Calculated properties

compound, system, functional, r(Ga-C) (center to ligand) [Å], distance between the gallium and nitrogen atoms [Å], carbon–gallium–nitrogen angle [°]
gaseous GaMe(NCO)⁻, "singlet, anion of: (isocyanato)(methyl)gallium", ωB97X-D3(BJ), 2.073, 2.056, 93